Compound, Symmetry, Case, Functional, Remark, Result
hexagonal rubidium nickel bromide RbNiBr3, "P63/mmc, No. 194", -, HSEsol, not the ground state, largest spin moment on one atom 1.624 μB
rhombohedral manganese mercury telluride MnHgTe2, "R-3m, No. 166", "(11-20) face, 3.8 Å slab", HSEsol, -, largest spin moment on one atom 4.585 μB
Rb2LaNb2O7Cl, P4/mmm, "N substituting for O (6-fold site), 7.14% N", r²SCAN, "doubtful: differences from other cells or methods may come from unequal k-meshes, smearings or other settings", largest spin moment on one atom 0.798 μB
rhombohedral CrCl3, -, "two-dimensional structure, number of layers: 1", DFT-LDA, -, largest spin moment on one atom 2.696 μB
monoclinic BaCoTe2O8, "C2/m, No. 12", "(100) face, 8.5 Å slab", HISS, -, largest spin moment on one atom 1.931 μB
triclinic Li6CuB4O10, "P1, No. 1", -, TPSS, -, largest spin moment on one atom 0.617 μB
rhombohedral calcium ruthenium copper oxide Ca2RuCuO6, "R3, No. 146", -, optB88-vdW, -, largest spin moment on one atom 1.015 μB
delafossite CuAlO2, "R-3m, No. 166", "Ta replacing Cu (Ta(Cu)), 6.25% Ta-doped", r²SCAN, doubtful, largest spin moment on one atom 0.586 μB
orthorhombic Nb2WReSe8, Pmm2, "neutral rhenium-on-selenium antisite defect (site 4 of 4), 24 atoms/cell", r²SCAN+rVV10, -, largest spin moment on one atom 0.299 μB
dittmarite-type KH2MnPO5, -, -, GGA-PBEsol, not the ground state, largest spin moment on one atom 4.063 μB
monoclinic cesium titanium telluride CsTiTe2, "C2/c, No. 15", -, r²SCAN+SOC, -, "largest spin moment on one atom 0.921 μB; largest orbital moment on one atom, in size 0.007 μB"
monoclinic Mg8Cd8S4AsTe11, "C2, No. 5", -, BEEF-vdW, -, largest spin moment on one atom 0.274 μB
rhombohedral GdZnPO, "R-3m, No. 166", "(11-20) face, 3.9 Å slab", HSE, -, largest spin moment on one atom 6.853 μB
trigonal lithium radium iron fluoride LiRaFeF6, "P312, No. 149", "(11-20) face, 8.0 Å slab", HSE, -, largest spin moment on one atom 4.255 μB
monoclinic LiCrGe2O6, "C2/c, No. 15", "(001) face, 5.1 Å slab", HISS, -, largest spin moment on one atom 2.504 μB
VP2S6, R3, -, r²SCAN+D3(BJ), -, largest spin moment on one atom 1.358 μB